First-principles data

We ran r2SCAN on Fe4Pt in I4/m and found that its N(EF) including spin-orbit coupling is 0.52 per eV per atom and its cohesive energy including spin-orbit coupling is 4.88 eV/atom.
When ZnNiTiO4 in P4122 is calculated with r2SCAN+U, the 3d orbital population per Zn atom (occupied states) is 9.9, the normalized first moment of the occupied Zn 3d projected density of states about the VBM is -4.57 eV, the 3d orbital population per Ni atom (occupied states) is 8.2, the normalized first moment of the occupied Ni 3d projected density of states about the VBM is -2.41 eV, the 3d orbital population per Ti atom (occupied states) is 1.9 and the normalized first moment of the occupied Ti 3d projected density of states about the VBM is -3.70 eV.
We ran r2SCAN on trigonal HfNTa in #156 and found that its 5d orbital population per Hf atom (occupied states) is 2.7, its occupied Hf 5d band centre relative to EF is -2.99 eV, its 5d orbital population per Ta atom (occupied states) is 3.6, its occupied Ta 5d band centre relative to EF is -2.92 eV, its 2p orbital population per N atom (occupied states) is 4.1 and its occupied N 2p band centre relative to EF is -6.30 eV.
When tetragonal CuGeHf4 in #97 is calculated with r2SCAN, the total spin magnetization with SOC is 0.47 μB per formula unit.